Simulation summary

Crystal	Symmetry	Theory	Result	measured
dilithium selenide	P63/mmc	r2SCAN+D4	calculated band gap Eg 3.21 eV	-
S4TaTl3	I-43m	HSEsol	calculated lowest direct bandgap 3.19 eV; ρ 6.89 g/cm3; energy relative to competing phases -21 meV/atom	optical gap = 2.6 eV (optical transmittance edge)